Calculations on a TiTa<sub>3</sub>Si<sub>2</sub>(112) slab (F222, orthorhombic) with r2SCAN yield a surface energy per unit area of 2.78 J/m2.
With r2SCAN, we obtain for a Cs<sub>3</sub>AlO<sub>3</sub>(001) slab (C2/m, monoclinic) (remark: perhaps lowered by a distortion) a surface energy per unit area of 0.31 J/m2.
Calculations on a Ni<sub>17</sub>B<sub>8</sub>(110) slab (Fm-3m, cubic) (NSP calculation) with r2SCAN yield a surface energy per unit area of 2.05 J/m2.
Calculations on the (010) surface of Pt3Ga2Si4 (Imm2) with r2SCAN yield a surface energy per unit area of 1.21 J/m2.
Calculations on the (10-12) surface of ScBC (P63/mmc) with r2SCAN yield a surface energy per unit area of 1.94 J/m2.
Calculations on the (103) surface of Ga3BAs4 (I-42m) with r2SCAN (remark: may be polar) yield a surface energy per unit area of 0.97 J/m2.
With r2SCAN, we obtain for a ScMoGe(101) slab (Pnma, orthorhombic) a surface energy per unit area of 1.79 J/m2.
Calculations on a ZrGaGe<sub>2</sub>(010) slab (Cmcm, orthorhombic) with r2SCAN yield a surface energy per unit area of 1.22 J/m2.
Calculations on a Gd<sub>2</sub>Mn<sub>2</sub>O<sub>7</sub>(001) slab (P2<sub>1</sub>, monoclinic) with r2SCAN yield a surface energy per unit area of 0.93 J/m2.
Calculations on a Ti<sub>13</sub>Nb<sub>4</sub>O<sub>4</sub>N<sub>15</sub>(0001) slab (P-3m1, trigonal) with r2SCAN yield a surface energy per unit area of 0.05 J/m2.
With r2SCAN, we obtain for the (10-10) surface of HfTaCN (P63mc) a surface energy per unit area of 2.60 J/m2.
With r2SCAN, we obtain for the (001) surface of GdZn7TiV15O48 (P1) a surface energy per unit area of 0.78 J/m2.
With r2SCAN, we obtain for a Ba<sub>4</sub>Zn<sub>3</sub>Si<sub>20</sub>(100) slab (Pm-3n, cubic) a surface energy per unit area of 0.94 J/m2.
Calculations on a Zr<sub>2</sub>SnN<sub>4</sub>(310) slab (Fd-3m, cubic) with r2SCAN+rVV10 yield a surface energy per unit area of 1.93 J/m2.
With r2SCAN, we obtain for a MgPtIn(331) slab (F-43m, cubic) a surface energy per unit area of 1.00 J/m2.
Calculations on the (311) surface of Lu6Pd16In7 (Fm-3m) with r2SCAN yield a surface energy per unit area of 1.32 J/m2.
With r2SCAN+rVV10, we obtain for a Nb<sub>2</sub>VAl(211) slab (Fm-3m, cubic) a surface energy per unit area of 2.50 J/m2.
With r2SCAN, we obtain for a V<sub>3</sub>B<sub>7</sub>(001) slab (C2/m, monoclinic) a surface energy per unit area of 1.59 J/m2.
Calculations on the (111) surface of Ru2VGa (Fm-3m) with r2SCAN+rVV10 yield a surface energy per unit area of 3.52 J/m2.
Calculations on a Bi<sub>2</sub>MgS<sub>4</sub>(001) slab (C2/m, monoclinic) with r2SCAN yield a surface energy per unit area of 0.14 J/m2.
Calculations on a La<sub>3</sub>Nd<sub>2</sub>Ge<sub>3</sub>(10-11) slab (P6<sub>3</sub>/mcm, hexagonal) with r2SCAN yield a surface energy per unit area of 0.93 J/m2.
Calculations on a VOsB<sub>4</sub>(001) slab (Pmma, orthorhombic) with r2SCAN yield a surface energy per unit area of 2.84 J/m2.
Calculations on the (111) surface plane of monocalcium dialuminate (CaAl<sub>4</sub>O<sub>7</sub>) (Cmcm, orthorhombic) with r2SCAN yield a surface energy per unit area of 1.20 J/m2.
Calculations on a KTlCS<sub>3</sub>(11-2) slab (Cc, monoclinic) with r2SCAN+rVV10 yield a surface energy per unit area of 0.30 J/m2.